Computed values

Q: What does PET-OMat-S (machine-learned potential) give for CeYCo6B4 (space group P6/mmm) (biaxial ε_∥ = -3%, (0001) plane)?
A: The volume is 11 Å³ per atom.

Q: What does PBE give for defect chalcopyrite HgIn2Se4?
A: The hole mass (harmonic mean over directions) is 0.212 m_e.